[r2SCAN meta-GGA] orthorhombic distrontium germanide(100) [Pnma, orthorhombic]: γ_surf = 0.61 J/m²
[r2SCAN+rVV10] Mg3Si4O10(O2) [Cc, monoclinic], (102)-oriented surface (remark: perhaps lowered by a distortion): γ_surf = 1.53 J/m²
[r2SCAN meta-GGA] hR24-tungsten triboride(11-23) [R-3m, rhombohedral]: γ_surf = 3.02 J/m²
[r2SCAN+rVV10] Nb3Ir4Al2Sb3(110) [P-43m, cubic]: γ_surf = 2.36 J/m²
[r2SCAN meta-GGA] BaMgC(001) [P4/nmm, tetragonal]: γ_surf = 0.15 J/m²
[r2SCAN+rVV10] thallium gallium ditelluride (TlGaTe2) [I4/mcm, tetragonal], (110)-oriented surface (remark: may be polar): γ_surf = 0.60 J/m²
[r2SCAN meta-GGA] CsKSr2Mg8Al6Si2N16(001) [P2/m, monoclinic] (remark: may be polar): γ_surf = 1.45 J/m²
[r2SCAN meta-GGA] KHf2N3(112) [I4/mmm, tetragonal]: γ_surf = 1.70 J/m²
[r2SCAN meta-GGA] RbHf4Ta2N9 [P-1], (001) surface (remark: may be polar): γ_surf = 0.71 J/m²
[r2SCAN meta-GGA] LaY2Pt9(0001) [R-3m, rhombohedral]: γ_surf = 1.50 J/m²
[r2SCAN meta-GGA] CrN2 [P63/mmc], (10-12) surface, no spin: γ_surf = 2.67 J/m²
[r2SCAN+rVV10] AgHgI2 [P-1], (02-1) surface: γ_surf = 0.21 J/m²
[r2SCAN meta-GGA] La6NiCu2Ge3(001) [P21/m, monoclinic]: γ_surf = 0.59 J/m²
[r2SCAN meta-GGA] BeSc2CO2 [P63mc], (0001) surface (remark: may be polar): γ_surf = 1.25 J/m²
[r2SCAN meta-GGA] SrCa(O2)2 [C2], (10-1) surface: γ_surf = 0.51 J/m²
[r2SCAN meta-GGA] Sr11CaGdBi11Cu12S36 [Pm], (011) surface: γ_surf = 0.39 J/m²
[r2SCAN meta-GGA] RbMo2HgSb5(001) [I4/mcm, tetragonal], another cut of the same face (remark: perhaps lowered by a distortion): γ_surf = 0.21 J/m²
[r2SCAN+rVV10] BaSnSeS(110) [P21/c, monoclinic]: γ_surf = 0.40 J/m²
[r2SCAN meta-GGA] Sc2ZrMoN4 [Pmmn], (001) surface: γ_surf = 2.08 J/m²
[r2SCAN meta-GGA] Hf2TaO2N3(100) [Cmcm, orthorhombic]: γ_surf = 1.23 J/m²
[r2SCAN meta-GGA] In8Ga7Al16IrO48(101) [P1, triclinic]: γ_surf = 0.52 J/m²
[r2SCAN meta-GGA] cation-ordered orthorhombic zinc titanium nitride(210) (remark: may be polar): γ_surf = 1.86 J/m²
[r2SCAN meta-GGA] olivine lithium iron(II) phosphate(100): γ_surf = 0.81 J/m²
[r2SCAN meta-GGA] Ba2Sr6Hf2Sn2O14SeS(110) [C2, monoclinic]: γ_surf = 1.04 J/m²
[r2SCAN+rVV10] Ag2Ga2Te3Se(110) [C2, monoclinic]: γ_surf = 0.42 J/m²
[r2SCAN meta-GGA] Co4Sc3Cr2V3O16(100) [P21, monoclinic]: γ_surf = 1.30 J/m²
[r2SCAN meta-GGA] CaLaMgTaO6 [Pc], (111) surface: γ_surf = 1.42 J/m²
[r2SCAN meta-GGA] AgAu3Sc4O8(20-21) [P63/mmc, hexagonal]: γ_surf = 1.21 J/m²
[r2SCAN meta-GGA] Ir3In6Te(311) [Fmm2, orthorhombic]: γ_surf = 0.99 J/m²
[r2SCAN meta-GGA] TaMo4Si(213) [P42/mmc, tetragonal]: γ_surf = 2.73 J/m²
[r2SCAN meta-GGA] dizirconium silicide (Zr2Si) [I4/mcm, tetragonal], (321)-oriented surface: γ_surf = 2.22 J/m²
[r2SCAN meta-GGA] Sc2Ti2O7(111) [C2/m, monoclinic]: γ_surf = 1.03 J/m²